{"compound": "SrHgO2", "space_group": "Pnma", "method": "r2SCAN+D4", "reciprocal of the direction-averaged inverse hole effective mass [m0]": 0.699}
{"compound": "Ga3AlN4 (gallium aluminum nitride)", "space_group": "Pm", "system": "sheared by +4.5% between the [010] and [001] axes", "method": "r2SCAN meta-GGA", "reciprocal of the direction-averaged inverse hole effective mass [m0]": 0.570}
{"compound": "GeSi3C4", "space_group": "Cm", "method": "r2SCAN meta-GGA", "reciprocal of the direction-averaged inverse hole effective mass [m0]": 0.630}
{"compound": "NaSb (sodium antimonide)", "space_group": "P2_1/c", "method": "r2SCAN+rVV10", "reciprocal of the direction-averaged inverse hole effective mass [m0]": 0.683}
{"compound": "Ge2N2O", "space_group": "Cmc2_1", "system": "+1% (001) biaxial strain, out-of-plane dimension fixed", "method": "DFT (PBE)", "remark": "doubtful", "reciprocal of the direction-averaged inverse hole effective mass [m0]": 1.596}
{"compound": "Ca2MgCdN2I2", "space_group": "Cmm2", "method": "PBEsol+D3", "remark": "doubtful", "reciprocal of the direction-averaged inverse hole effective mass [m0]": 2.069}
{"compound": "marcasite-type FeP2", "system": "(001) biaxial strain, ε = +4.5%", "method": "DFT (PBE)", "remark": "doubtful: the gap is so narrow that the bands may be inverted", "reciprocal of the direction-averaged inverse hole effective mass [m0]": 4.077}
{"compound": "YGaAl2O6", "space_group": "Cm", "method": "DFT (PBEsol)", "remark": "doubtful", "reciprocal of the direction-averaged inverse hole effective mass [m0]": 3.863}
{"compound": "SnGeC2", "space_group": "Cm", "system": "(001) biaxial strain, ε = +1%", "method": "TASK", "reciprocal of the direction-averaged inverse hole effective mass [m0]": 0.352}
{"compound": "InS", "system": "sheet, +0.8% uniaxial strain in its plane, at right angles to a shortest lattice vector", "method": "DFT-LDA", "remark": "doubtful", "reciprocal of the direction-averaged inverse hole effective mass [m0]": 2.477}
{"compound": "ThTi2O6", "space_group": "C2/c", "system": "+1% uniaxial strain along [010], other dimensions held", "method": "DFT (PBEsol)", "remark": "doubtful", "reciprocal of the direction-averaged inverse hole effective mass [m0]": 2.250}
{"compound": "InGaSeS", "space_group": "P3m1", "system": "at 3 GPa", "method": "PBE+D3(BJ)", "reciprocal of the direction-averaged inverse hole effective mass [m0]": 0.221}